First-principles data

- tetragonal scheelite BiVO₄ in #88: HSE06 calculated widest gap near the Fermi level 3.291 eV, calculated gap between filled and empty levels 3.291 eV
- Rb2TcF6 in P-3m1, neutral Rb interstitial, 27-atom cell, from the pure elements: PET-OMAD-S (machine-learned potential) formation energy 0.2 eV